First-principles data

Calculations on Cs2AgSbCl6 double perovskite [Fm-3m] with DFT-HSE06 yield a calculated minimum vertical band gap of 3.295 eV.

With HSE06+D3(BJ), we obtain for SnPtS2Se2 [P-3m1, No. 164] (biaxially strained by +2% in the (0001) plane, cell otherwise fixed) a calculated E_g of 0.50 eV.

With DFT-r2SCAN, we obtain for CdHg2S2Se [Cmc21] a calculated minimum vertical band gap of 0.267 eV.

Calculations on magnesium yttrium aluminum germanide (MgYAlGe2) [P3m1, No. 156] with HSE03 yield a softest optical mode frequency at q = 0 (negative if unstable) of 113.8 cm^-1.

Calculations on silicon phosphide [R-3m, No. 166] (under biaxial strain of +1% in the (0001) plane) with rev-vdW-DF2 yield an E(ε) − E(0) of 2.438 meV/atom and a ⟨σ_∥⟩ (tension positive) of 1.880 GPa.

Calculations on TaWMo2C4 [Pmm2] with rev-vdW-DF2 yield an E_form of -0.24 eV atom⁻¹.

With SevenNet-0 (machine-learned potential), we obtain for Al3GaS4Te2 [Cm] (remark: without LO-TO splitting) a maximum zone-center phonon frequency (no LO-TO splitting) of 463 cm^-1.

Calculations on B6N2P2SbAs [P1, No. 1] with DFT-r2SCAN yield an electron effective mass of 0.44 mₑ.